Compound  Method  Remark  Material density [g/cm^3]  Modulus of elasticity in tension [GPa]  Mean cationic coordination number ⟨CN⟩  Average bond length [Å]  ΔE_f [eV/atom]
amorphous 64.9SiO₂-30.4MgO-4.7B₂O₃ (mol%)  r2SCAN+rVV10  a learned potential made the glass  2.512  73.6  4.16  1.749  -2.93